First-principles data

r2SCAN+rVV10 run on CF3COOH on H-covered Ru(0001) (θ_H = 1 ML, fcc hollows), adsorbed without dissociation, 0.99/nm² (remark: at best metastable, as a reacted form is lower in r2SCAN+rVV10) finished: net Bader charge of the adsorbate = -0.04 e, change in work function on adsorption (ΔΦ) = 0.08 eV
rev-vdW-DF2 run on HCO adsorbed on Mo(110) already carrying 6.2 O adatoms per square nanometre, 1.12 nm² of surface per periodic cell finished: net Bader charge of the adsorbate = -1.00 e, ΔΦ_ads = 0.04 eV, wavenumber of the stiffest harmonic adsorbate mode = 2944 cm⁻¹